Computed values

## rhombohedral Zr<sub>2</sub>W<sub>3</sub>Re (R-3m), (20-25) face
DFT (LDA) results
work function: 4.14 eV

## GeSeS (C2/c)
r2SCAN+D4 results
shear modulus: 10 GPa
Young's modulus: 24 GPa

## monoclinic SbAsTe<sub>3</sub> (C2/m)
r2SCAN+rVV10 results
calculated band gap: 0.26 eV

## Cu24AsSe6S5 (P1)
DFT (r2SCAN) results
net magnetic moment: 0.00 μB/atom

## orthorhombic SrRh<sub>2</sub>O<sub>4</sub> (Pnma), (100) face, on: cation
DFT (r2SCAN) results
remark: with the H2O split
adsorption energy of H2O on a metal or metalloid ion: -2.22 eV
adsorption energy of H2O on a metal or metalloid ion less that of NH3: -0.62 eV

## rhombohedral Li<sub>2</sub>YBiTe (R-3m)
r2SCAN+D4 results
density: 5.31 g/cm³
energy above competing phases: 184 meV/atom

## rock-salt tin telluride, (100) face
r2SCAN+rVV10 results
ionization energy: 4.15 eV

## orthorhombic Sr<sub>2</sub>CaAlO<sub>4</sub>F (Ima2), (010) face
DFT (r2SCAN) results
surface energy: 1.11 J/m2

## Na2Li4Ti3Cl18 (R-3)
r2SCAN+rVV10 results
volume: 22.1 Å³/atom

## BiSbO3 (Pnma)
r2SCAN+rVV10 results
bulk modulus: 34 GPa

## trigonal Fe<sub>2</sub>Co<sub>9</sub>Ru (P-3m1), (20-21) face
DFT (r2SCAN) results
work function: 5.07 eV

## MgTi4C3N2 (P3m1)
DFT (r2SCAN) results
density: 4.45 g/cm³
energy above competing phases: 109 meV/atom
cohesive energy: 6.41 eV/atom
states at Fermi level: 0.17 per eV per atom